DFT results

| formula | symmetry | functional | highest LO frequency of the IR-active modes [cm⁻¹] |
|---|---|---|---|
| barium cerium oxide | Pnma | r2SCAN meta-GGA | 589 |
| thiospinel zinc thiochromite | - | PBEsol+U | 391 |
| Ba2NdBiO6 | C2/m | r2SCAN meta-GGA | 634 |
| BaSe₂F₁₀ | C2/c | r2SCAN and r2SCAN+rVV10 | 662 |
| trisodium trithioarsenite | P2₁3 | r2SCAN meta-GGA | 377 |
| ScY₂SbO₇ | Imma | r2SCAN meta-GGA | 795 |
| InGeNbO₆ | P4₂nm | r2SCAN meta-GGA | 814 |
| K2MoO3(SeO3) | P21/c | r2SCAN meta-GGA | 933 |
| Sr2ScAlSe5 | Cmc21 | r2SCAN and r2SCAN+rVV10 | 431 |
| Ba(C₂H₂O₄)(C₂O₄)·2H₂O | C2/c | r2SCAN and r2SCAN+rVV10 | 3691 |
| CuYSrTe₃ | Cmcm | r2SCAN and r2SCAN+rVV10 | 195 |
| YBiV2O8 | I-4m2 | r2SCAN meta-GGA | 947 |